Formula  Symmetry  Theory  Result
FeIn2NiO6  C2/c  PBE+U  maximum local spin moment 4.190 μ_B
ScAlBN3  P3m1  MACE-MPA-0 (machine-learned potential)  single-crystal elastic constant C11 163.7 GPa; single-crystal elastic constant C12 255.9 GPa; single-crystal elastic constant C13 116.4 GPa; single-crystal elastic constant C33 403.7 GPa; single-crystal elastic constant C44 -422.0 GPa